r2SCAN+rVV10 run on amorphous InGaZnO4 with 6.9 OH/nm², reaction O-WF5* + H2O → O-WF4(OH)* + HF (co-reactant's ligand exchange; following O-H* + WF6 → O-WF5* + HF; the grafted W is bonded to one O and one OH of the surface), 1.16 nm² cell (remark: one patch of a glass that a learned potential made) finished: length of the new W-O bond in the product = 2.10 Å
LAK on r2SCAN geometries run on non-crystalline In–Ga–Zn oxide with [In]:[Ga]:[Zn] = 3:1:2, H atom (neighbours In at 1.77 Å (which has 4 O); nearest O at 2.59 and 2.68 Å) at an O vacancy holding one H (charge -1; as H on metal; the missing O was bonded to 2 In and 1 Ga; nearest metals In at 2.0 Å, In at 2.3 Å, Ga at 2.4 Å, Ga at 3.0 Å and Zn at 3.5 Å) (remark: such values missed their lab check, which had only other elements; a learned potential made the glass; metals trap two of the electrons, and in HSE06 such forms are almost never as stable as charge +1) finished: quadrupole coupling C_Q of ²H = 0.059 MHz, field-gradient asymmetry η = 0.20
ωB97X-D3(BJ) run on gas-phase reaction Si(CH3)2(N(CH3)2)2 + cyclo[OSiH2OSiH2] → Si(CH3)2(N(CH3)2)(OSiH2OSiH2N(CH3)2), second reactant: a molecular model of a siloxane ring of two Si; surface modeled: silica finished: activation entropy at 298 K and 1 bar (from separated reactants, singlet path) = -212.8 J/(mol K), zero-point contribution to the activation enthalpy (from separated reactants, singlet path) = 12.9 kJ/mol
DFT-LDA run on gallium-doped Hf0.5Zr0.5O2 in the polar Pca2_1 phase, Ga on 12.5% of cation sites with compensating V_O on 3.12% of O sites, (001) film at -2% biaxial strain, one quasi-random Hf14Zr14Ga4O62 cell (remark: not checked against measurements) finished: mean static permittivity (at fixed strain) = 25.8, static permittivity normal to the film (at fixed strain) = 32.4, mean optical permittivity = 5.19, static permittivity along the long axis a (at fixed strain) = 20.9, static permittivity along b (at fixed strain) = 24.1, static permittivity along the polar axis c (at fixed strain) = 32.4
r2SCAN meta-GGA run on Al substituting for Co at the coincidence interface of Si-terminated CoSi2(111) with Ta-terminated WC-type TaN(0001), one solute atom per 0.86 nm², matched at 7:12 surface cells, rotated by 10.9°, TaN strained by -2.2% and -2.2% (remark: not checked against measurements; an idealized interface, with no sites tried inside the TaN; the conductor would break within itself first) finished: free-surface segregation energy from a substitutional site in bulk CoSi2 (negative if bound) (solute on the TaN fracture surface) = -1.08 eV
r2SCAN on r2SCAN+rVV10 geometries run on clean Ru(0001) surface, reacted RuCp2 (split into C10H9Ru (on Ru) and H (on Ru)), coverage 0.99 per nm² (remark: other products may be lower) finished: work function with the adsorbate = 3.52 eV
CCSD(T)//ωB97X-D3(BJ) run on the gas-phase ion-pair formation e⁻ + Si(NCO) → Si⁺ + NCO⁻ + e⁻ (remark: not checked against measurements) finished: thermochemical threshold energy at 0 K = 9.16 eV
r2SCAN meta-GGA run on wurtzite aluminum nitride, boron interstitial migration, path: the lowest for long-range travel within one plane, charge +3 (remark: not checked against measurements) finished: lowest principal value of the saddle's elastic dipole less the ground state's orientation average (positive if it expands the crystal) = -6.5 eV, middle principal value of the saddle's elastic dipole less the ground state's orientation average (positive if it expands the crystal) = 0.8 eV, highest principal value of the saddle's elastic dipole less the ground state's orientation average (positive if it expands the crystal) = 12.0 eV